Calculated properties

Compound, Method, Distance to the nearest Re atom (at the step's foot) [Å], Bader charge (at the step's foot) [e], Magnitude of its Hirshfeld spin moment (at the step's foot) [μB]
lone In adatom at a square-microfaceted A step on Re(0001), r2SCAN+rVV10, 2.87, 0.24, 0.00